Calculated properties

When the V_Pt–N complex in platinum dialuminide (Fm-3m) (N next to 4 Al) is calculated with r2SCAN, the closest N-Al contact is 1.99 Å and the distance from N to the nearest ideal Pt lattice site (vacant) is 0.95 Å.
We ran r2SCAN on interstitial N in RuAl (Pm-3m) (most stable site, N next to 2 Al and 4 Ru) and found that its closest N-Al contact is 1.83 Å, its closest N-Ru contact is 2.10 Å and its N offset from the nearest ideal Al position is 1.49 Å.
When interstitial N diffusion in aluminium (Fm-3m) (at the highest saddle for diffusion in three dimensions, N next to 4 Al) is calculated with r2SCAN, the closest N-Al contact is 1.84 Å, the N offset from the nearest ideal Al position is 1.55 Å and the jump length λ of the nitrogen atom is 1.52 Å.
When N trapped at a vacancy of Al in OsAl (Pm-3m) (N next to 2 Al and 3 Os, one Os atom moved from its own site to a site of Al) is calculated with r2SCAN, the closest N-Al contact is 1.81 Å, the closest N-Os contact is 2.09 Å, the distance from N to the nearest occupied ideal Al lattice site is 1.49 Å and the distance from N to the nearest Os vacancy is 2.2 Å.